{"compound": "isolated Sb adatom on the bare NiAl(110) surface", "method": "r²SCAN+rVV10", "remark": "not checked against measurements", "adatom adsorption energy E_ads (gas-phase atom as zero, negative if bound) [eV]": -3.722}
{"compound": "a single F adatom on Pt(100)", "method": "r²SCAN+rVV10", "remark": "not checked against measurements", "adatom adsorption energy E_ads (gas-phase atom as zero, negative if bound) [eV]": -3.395}
{"compound": "single Co adatom on Cu(111) with Ta in a quarter of its top layer", "method": "PBEsol", "remark": "the same calculation in r2SCAN+rVV10 missed its lab check on metal adatoms; the adatom is metastable, as it's lower once it enters or rearranges the surface; functionals disagree on its spin; the added element's arrangement is assumed", "adatom adsorption energy E_ads (gas-phase atom as zero, negative if bound) [eV]": -4.431}
{"compound": "a single Ta adatom on Co(0001) under 3% of biaxial tension", "method": "RPBE", "remark": "the same calculation in r2SCAN+rVV10 missed its lab check on metal adatoms", "adatom adsorption energy E_ads (gas-phase atom as zero, negative if bound) [eV]": -6.068}
{"compound": "single Ni adatom on diamond(111) with one H on each top C atom", "method": "HSE06+D3(BJ)//r²SCAN+rVV10", "remark": "the same calculation in r2SCAN+rVV10 missed its lab check on metal adatoms; it has partly or wholly broken a bond of the surface", "adatom adsorption energy E_ads (gas-phase atom as zero, negative if bound) [eV]": -0.265}
{"compound": "H adatom on Os(0001)", "method": "RPBE", "remark": "not checked against measurements", "adatom adsorption energy E_ads (gas-phase atom as zero, negative if bound) [eV]": -2.695}
{"compound": "a single Ni adatom on Ag(111) under 1.5% of biaxial tension", "method": "PBEsol", "remark": "the same calculation in r2SCAN+rVV10 missed its lab check on metal adatoms", "adatom adsorption energy E_ads (gas-phase atom as zero, negative if bound) [eV]": -3.057}
{"compound": "Na adatom on Ta(110)", "method": "RPBE", "remark": "the same calculation in r2SCAN+rVV10 missed its lab check on metal adatoms", "adatom adsorption energy E_ads (gas-phase atom as zero, negative if bound) [eV]": -2.014}